DFT results

Formula, Symmetry, System, Method, Remark, Result
LaPdAuSn2, P4/nmm, +0.75% uniaxial strain along [110], MVS, -, density of states N(E) averaged over approximately EF ± 0.2 eV 0.374 states/eV per atom
Sn2Y3Mg, P4/mmm, -, vdW-DF2, -, density of states N(E) averaged over approximately EF ± 0.2 eV 0.735 states/eV per atom
CrRu3, Pmmn, -, HISS, -, density of states N(E) averaged over approximately EF ± 0.2 eV 0.647 states/eV per atom
PdOsSc2, P4/mmm, -, GGA-PBEsol, -, density of states N(E) averaged over approximately EF ± 0.2 eV 0.313 states/eV per atom; modulus of rigidity (Hill average) 66.58 GPa; Young's modulus (Voigt–Reuss–Hill average) 173.9 GPa; c11 254.1 GPa; c12 99.86 GPa; c13 105.5 GPa
Co7Pt, Fm-3m, "+3% biaxial strain in the (001) plane, other dimensions held", rMGGAC, "doubtful: the cells may be in different spin or electronic states, so their differences needn't come from the stated change", density of states N(E) averaged over approximately EF ± 0.2 eV 0.630 states/eV per atom; spin polarization near EF -59.14 %; largest local spin magnetic moment μ_spin 2.023 Bohr magnetons
CuMoNb2, P4/mmm, -, OFR2, -, density of states N(E) averaged over approximately EF ± 0.2 eV 0.821 states/eV per atom; Fermi-surface average of vF 3.511 10⁵ m/s
SnRh2Ba, P63/mmc, (10-10) plane strained biaxially by -2%, r²SCAN+SOC, -, density of states N(E) averaged over approximately EF ± 0.2 eV 0.633 states/eV per atom
Cd5TiSc4, P4/mmm, -, GGA-PBEsol, -, density of states N(E) averaged over approximately EF ± 0.2 eV 1.099 states/eV per atom; spin polarization near EF -2.64 %; modulus of rigidity (Hill average) 34.91 GPa; Young's modulus (Voigt–Reuss–Hill average) 91.42 GPa; c11 95.97 GPa; c12 70.15 GPa